First-principles data

clean GaAs(110) surface after addition of 8.9 Cl/nm², recoil ejection of GaCl3 from the surface, GaCl3 launched as a whole along the outward normal, its Ga having 1 bond to surface Cl and lying 1.78 Å below the outermost atom, 1.35 nm² surface cell, T = 0 K by DFT-r2SCAN (remark: not checked against measurements) -> unrelaxed removal energy of neutral GaCl3 (all atoms fixed) 0.92 eV
2H-AlN, vacancy–Zn complex (Va_N–Zn_Al), charge -1, spin 1/2, about Cs symmetry, nucleus: Al with 4 N at 1.87 to 1.89 Å, 3.05 Å from the atom with the most spin by DD-PBE0 on HSE06 geometries (remark: the isotropic part lacks core polarization) -> isotropic hyperfine parameter a for ²⁷Al 16.3 MHz, axial part b of the aluminum-27 hyperfine interaction (A∥ = A_iso + 2b) 1.33 MHz
gaseous SO2I2, name: diiododioxosulfur by binary-encounter-Bethe (BEB) theory on Hartree-Fock orbitals with an ωB97M-V threshold (remark: this method missed its lab check) -> maximum total electron-impact ionization cross section 13.9 Å²
bare (010)-oriented β-Ga2O3 surface, surface Ga atom (bonded to 3 O, and to Cl of the adsorbate; 0.2 Å below the adsorbate-free surface's top heavy atom; one of 2 alike) beside reacted BCl3 (split into BCl2 (on Ga and O) and Cl (on Ga)), coverage = 0.73/nm2 by r2SCAN ΔSCF on r2SCAN+rVV10 geometries (remark: its lab check passed, but had no case like this; the surface is metastable, as it has a lower form; its calibration, in a metal, may not carry over; other products may be lower) -> Ga 2p3/2 binding energy (referenced to the vacuum level of the adsorbate-free surface, calibrated to one measured line) 1123.20 eV
Mo(110)/a-Al2O3/Mo(110) stack with 6.2 extra O atoms per nm², Al atom (bonded to 5 O at 1.79 to 2.01 Å and 1 Cl at 2.49 Å; bonded to the added Cl; 3.5 Å into the amorphous Al2O3 from the electrode's outer plane) at interstitial Cl (2.2 Å into the amorphous Al2O3 from the electrode's outer plane) in a stack by PBEsol ΔSCF on r2SCAN geometries (remark: atoms' shifts narrowly missed their lab check; one small model of the interface; the stack has a lower, rebuilt form; includes a wider rearrangement of the stack; the frozen core made Al's shifts 12% off in test molecules) -> change in the same atom's Al 2p binding energy on introducing the defect -0.17 eV, Al 2p ΔBE, initial-state part (with defect minus without, same atom) -0.19 eV, core-hole screening contribution to the Al 2p shift with respect to the same atom in the absence of the defect 0.02 eV
N on O's site in amorphous Ga-Zn oxide (Ga:Zn = 2:1), Fermi level at the conduction band minimum, against ½N2 and ½O2 by DFT-HSE06 (remark: a learned potential made the glass; not checked against measurements, and a related check on crystals missed) -> site-to-site standard deviation of the formation energy in charge state +1 0.35 eV, site-to-site standard deviation of the formation energy in charge state -1 0.34 eV
amorphous mixed oxide of indium, gallium and zinc in the atomic proportions 3:2:1, Ga atom (bonded to 4 O; 3.83 Å from the defect) at interstitial H (charge -1; as a hydroxyl; nearest metals In at 2.5 Å, In at 2.6 Å, Ga at 2.6 Å, In at 2.6 Å and In at 2.8 Å) by HSE06 on r2SCAN geometries (remark: such values missed their lab check; a learned potential made the glass; it may ionize in a larger cell; metals trap two of the electrons, and in HSE06 such forms are almost never as stable as charge +1) -> ⁷¹Ga quadrupolar coupling constant C_Q 23.3 MHz
breaking of the silicon-silicon bond in SiF3-SiH2F (a molecular model of silicon) by the OH⁻ ion in water, 3 additional explicit waters, etchant concentration 1 mol/L, associative mechanism, alternative to the lowest-energy path located by r2SCAN-D4/SMD//B3LYP-D4 (remark: this method missed its lab check; rough, as a constrained structure stands in for a saddle) -> largest free energy barrier at 25 °C measured from the reactants or any preceding minimum 84.3 kJ mol⁻¹
O_i point defect near the interface of a-HfO2 on a-In2O3, a-In2O3, 6.8 Å from interface 1, neighbours 1 In + 2 O at q = +2, 4 In at q = -2, EF = VBM of a-In2O3, μ from the O2 molecule by HISS (remark: one site in one model; its depth differs with its charge; not checked against measurements) -> defect formation energy E_f for q = +2 -3.14 eV
the reaction Al(CH3CH(CH2)CH3)(Me-amd)* → Al(Me-amd)* + CH3CH(CH2)CH3* on Al/Cu-terminated η2-CuAl(001) (axes b < c < a), Me-amd: N,N'-dimethylacetamidinate by harmonic transition-state theory on optB88-vdW//rev-vdW-DF2 (remark: the same calculation in rev-vdW-DF2 missed its lab check on barriers; a much lower path may exist) -> 200 °C forward rate constant, log10(k/s⁻¹) -1.8, 300 °C forward rate constant, log10(k/s⁻¹) 1.5, 400 °C forward rate constant, log10(k/s⁻¹) 3.7, log10 of the reverse rate coefficient in s⁻¹ per surface site at 300 °C, for unit coverages of the reacting species 6.1
vapor-phase conversion of ScBr3 and SiH2I2 into ScBr2I and SiH2BrI by exchange of ligands by transition-state theory with Eckart tunneling on PW6B95-D3(BJ)//ωB97X-D3(BJ) (remark: not checked against measurements) -> log₁₀ of the second-order rate constant (cm³ molecule⁻¹ s⁻¹) in the infinite-pressure limit at 100 °C -16.3, log₁₀ of the second-order rate constant (cm³ molecule⁻¹ s⁻¹) in the infinite-pressure limit at 200 °C -16.1, log₁₀ of the second-order rate constant (cm³ molecule⁻¹ s⁻¹) in the infinite-pressure limit at 300 °C -15.9, log₁₀ of the second-order rate constant (cm³ molecule⁻¹ s⁻¹) in the infinite-pressure limit at 400 °C -15.8
Pd_5 cluster on the clean TaC(100) surface, most stable three-dimensional or standing geometry by r2SCAN+rVV10 -> minimum Pd–Pd distance within the cluster 2.68 Å, shortest bond length to surface C 2.01 Å, Σq_Bader over the cluster atoms -1.10 e, total Hirshfeld spin moment of the cluster 0.0 μ_B, cluster adhesion energy referenced to the unrelaxed gas-phase cluster in its supported shape (positive means bound) 11.32 eV
In2O3 (Ia-3) with Se on 2.08% of the O sites (9.5×10²⁰ cm⁻³), periodic array of neutral dopants, at the undoped r2SCAN lattice, no spin-orbit coupling by HSE06 on r2SCAN geometries (remark: not checked against measurements) -> cell volume times rms matrix element of the dopant potential between conduction states separated by 0.62 Å⁻¹ and lying 1.21 eV from the band edge 20 eV Å³
the gas-phase abstraction Sc(N(CH3)2)3 + CH3 → Sc(CH3NCH2)(N(CH3)2)2 + CH4 by r2SCAN-D4//ωB97X-D3(BJ) (remark: the same calculation in ωB97M-V missed its lab check on transition metals' reaction enthalpies) -> ΔH_rxn at 298 K -96.7 kJ mol⁻¹
Na2Si2O5 glass, one H2O molecule by transition-state theory on rev-vdW-DF2 on r2SCAN+rVV10 geometries (remark: not checked against measurements; a learned potential made the glass; may hold only below about 10^-8 Pa; for the intact gas, which may also react with the glass; uncertain by an order of magnitude or more; a real film may be far more permeable; in some cells one of the path's saddles is unconfirmed, so the barrier may be too low, or a lower path may be missing) -> log10 permeability in mol/(m s Pa) at 25 °C (dilute-gas limit, median of 5 cells) -23.7
bare RuAl(110), ordered monolayer of the carboxylic acid C13H26O2 (R-COOH → RCOO* + ½ H2, R = dodecyl), 5.32 molecules per nm², 2 per cell by r2SCAN+rVV10 on rev-vdW-DF2 geometries (remark: not checked against measurements; r2SCAN+rVV10's magnetism here may be an artefact) -> monolayer formation energy per molecule from the uncoated substrate and the vapor (negative values favorable) -2.41 eV, work function of the bare surface 4.81 eV
interstitial H near the interface of orthorhombic HfO2(100) on amorphous Al2O3, 0.2 Å into the amorphous Al2O3 from interface 1, bonded to 1 O at charge +1, bonded to 2 Al at charge -1 by DFT-HSE06 (remark: one site in one model; a metastable level; the H stays a proton, with its electrons on the stack's own atoms; its depth differs with its charge; this method missed its lab check) -> (0/-1) charge transition level above the VBM of orthorhombic HfO2 2.63 eV, (0/-1) defect level below EC of o-HfO2 3.40 eV, E(0/-1) − EV, with EV of amorphous Al2O3 2.28 eV, thermodynamic transition level (0/-1), energy below the conduction band minimum of amorphous Al2O3 3.15 eV
reaction IrCp(CO)2* → IrCp(CO)* + CO* on Ir(111) precovered with 1.2 (Cp) per nm², cell cross-section 1.61 nm^2 by r2SCAN+rVV10//rev-vdW-DF2 (remark: the same calculation in rev-vdW-DF2 missed its lab check on clean surfaces' barriers) -> apparent activation barrier, referenced to the gas-phase reactant -3.42 eV
amorphous Al2SiO5, reaction Si-O + H2 → Si-H + H-O of one molecule with one Si-O bond, at one 1.62 Å bond picked as typical, with the attacked Si bonded to 5 O, and the leaving O to 1 Si and 2 Al at angles of 93° and 132° to the bond, before the molecule comes by r2SCAN+rVV10 (remark: a learned potential made the glass) -> partial charge of the attacked silicon from Bader analysis 3.24 e, Bader effective charge of the departing O atom -1.65 e
monoclinic HfO2 [P21/c], Al on Hf's site next to Nb on Hf's site, charge +1, spin 1/2, about C1 symmetry, nucleus: O with 3 Hf at 2.03 to 2.16 Å, 2.94 Å from the atom with the most spin by DFT-HSE06 (remark: a lower, rearranged state exists) -> isotropic hyperfine parameter a for ¹⁷O -3.40 MHz, uniaxial hyperfine constant b of the oxygen-17 nucleus (A∥ = a + 2b) -3.88 MHz, ¹⁷O quadrupole coupling constant -0.97 MHz, asymmetry of the EFG tensor 0.58, Voronoi spin population of the atom 0.021 electrons, integrated s spin density inside the atomic PAW sphere 0.001 electrons
Ru [P63/mmc], ordered alloy with Be on 1 of 16 Ru sites, neutral Ru15Be cell of symmetry P-6m2 by DFT-PBEsol -> mean lattice parameter ⟨a⟩ (host-cell basis) 2.682 Å, average c-axis length normalized to the host unit cell 4.222 Å
α-cristobalite SiO2(101) with 4.9 single silanols per nm², reaction Sn-O-H* + HfCl4 → Sn-O-HfCl3* + HCl (next cycle's ligand exchange; following O-H* + SnCl4 → O-SnCl3* + HCl and then O-SnCl3* + H2O → O-SnCl2(OH)* + HCl and then O-SnCl2(OH)* + H2O → O-SnCl(OH)2* + HCl and then O-SnCl(OH)2* + H2O → O-Sn(OH)3* + HCl; the grafted Sn is bonded to one O and one OH of the surface), 1.63 nm² cell by transition-state theory on RPBE//r2SCAN+rVV10 (remark: r2SCAN+rVV10 missed its lab check on barriers; a lower path may exist; the starting surface has a lower form) -> log10 of the surface reaction rate constant in s⁻¹, starting from the adsorbed state, at 100 °C -1.9, log10 of the surface reaction rate constant in s⁻¹, starting from the adsorbed state, at 200 °C 1.3, log10 of the surface reaction rate constant in s⁻¹, starting from the adsorbed state, at 300 °C 3.5, log10 of the surface reaction rate constant in s⁻¹, starting from the adsorbed state, at 400 °C 5.0
Al3InP4 [P-43m], Er substituting for Al, ordered phase of the alloy by DFT-r2SCAN -> Bader charge of the Er atom in charge state 0 1.76 e
Pt [Fm-3m], Pt-site W impurity at the 60° dislocation (b = 1/2⟨110⟩), b = 1/2⟨110⟩, ξ ∥ ⟨110⟩, (111) glide plane, defect repeated periodically every 8.3 Å along the line by DFT-PBEsol -> shortest interatomic distance to W at the core 2.66 Å, net charge of W at the dislocation core from Löwdin population analysis 0.28 e, distance of the lowest-energy site from the dislocation core centre 4.8 Å, excess Voronoi volume of its most stable site in the clean dislocation core 2.7 %
orthorhombic Sb2Se3 [Pnma], P substituting for Se, Wyckoff position 4c, coordinated by 3 Sb at an average distance of 2.87 Å by DD-RSH-CAM (remark: this method missed its lab check) -> highest stable charge state 1 e, lowest stable charge state q -1 e
Ru_Ni substitution at the CSL Σ5 (210)[001] symmetric tilt boundary in CaF2-structured NiSi2, solute concentration at the boundary of 1 atom/1.30 nm² by RPBE (remark: not checked against measurements; the cut leaves faces that lie above the crystal's plain ones) -> ΔW_sep per solute atom (Rice-Wang), as-cleaved solute site, negative for embrittlement 0.74 eV
wurtzite GaN [P63mc], F on N's site next to S on N's site, net spin 0 μB at charge +3 and 1 μB at charge +2, in a metastable form at charge +3 by DD-r2SCAN + one-dimensional multiphonon theory with HSE06 coupling (remark: one charge is never the lowest (negative U); the pair isn't bound at some charges; one vibration describes it poorly; from an extrapolated curve; near or past the s-wave limit, so it only shows fast capture; such values missed their lab check badly, and real capture can be far faster) -> direct non-radiative multiphonon capture cross-section for electrons at room temperature, defect initially in charge state +3 1e-11 cm²
bare W(110), C atom (in C2H6Al; bonded to 3 H and Al) of the adsorbed product of the step AlHMe2 → AlMe2* + H*, coverage 0.88 per nm² by PBEsol ΔSCF on r2SCAN+rVV10 geometries (remark: not checked against measurements; the product may have lower forms) -> core-level C 1s binding-energy shift (relative to C bonded to 3 H and Al in gaseous AlHMe2, after adding the adsorbate-free surface's work function) -1.54 eV
amorphous mixed oxide of indium, gallium and zinc in the atomic proportions 1:1:2, O atom (bonded to 1 In, 1 Ga and 2 Zn; 2.59 Å from the defect) at interstitial H (charge -1; as a hydroxyl; nearest metals Zn at 2.2 Å, In at 2.4 Å, Zn at 2.4 Å, Zn at 2.7 Å and Zn at 3.0 Å) by LAK on r2SCAN geometries (remark: such values missed their lab check; a learned potential made the glass; it may ionize in a larger cell; metals trap two of the electrons, and in HSE06 such forms are almost never as stable as charge +1) -> nuclear quadrupole coupling constant C_Q of ¹⁷O 3.58 MHz
substitutionally doped 2H-MoS2 (P63/mmc, F on S, site fraction 6.25%, N_F = 2.3×10²¹ cm⁻³), 3D bulk layered phase, charge-neutral ordered dopants, undoped r2SCAN+rVV10 cell, dopant site with only a mirror plane (m), no spin-orbit by LAK on r2SCAN+rVV10 geometries (remark: not checked against measurements; another form is close in energy, and other methods may prefer it; one dopant per cell can't show mixed charge states) -> number of free carriers each dopant contributes to the host bands 0.00
Al5Y3O12 garnet, Ir substituting for Y by DD-RSH-CAM -> distance between Ir and its nearest neighbor O in the -2 charge state 2.06 Å, displacement of Ir from the lattice site in charge state -2 1.09 Å
amorphous SiO_x (x = 1.75) in a supercell of composition Si40O70, reaction Si-Si + H2 → Si-H + H-Si of one molecule with one Si-Si bond, a 2.37-Å bond chosen so that both the transition state and the product are low in energy, with 3 O and 1 Si on the attacked Si and 3 O and 1 Si on the leaving Si at 107°, 110° and 112° to the bond by rev-vdW-DF2 on r2SCAN+rVV10 geometries (remark: the same calculation in r2SCAN+rVV10 missed its lab check on reaction energies; the glass is a bond-switching model) -> ΔE_rxn (vs. free molecule + empty glass, negative = favourable) 0.00 eV